Simulation summary

## Pnma SnS(100) with a Pm-3m TbZn(110) overlayer
r²SCAN+rVV10 results
shortest interatomic distance across the interface: 2.53 Å
interfacial dipole shift: 0.00 eV